Computed values

Crystal & Method & Remark & Result \\
\hline
one V atom on free-standing pristine monolayer 1H-MoSe2 & HSE06+rVV10 on r2SCAN+rVV10 geometries & not checked against measurements; the top is a crossing of two electronic states; assumes that the spin changes freely & trans-sheet penetration energy barrier measured from the deepest adsorption or binding site 1.64 eV \\
gas-phase dissociation BMeF⁺ → BF + CH3⁺ & ωB97M-V//ωB97X-D3(BJ) & not checked against measurements & reaction energy for dissociation at 0 K 5.01 eV \\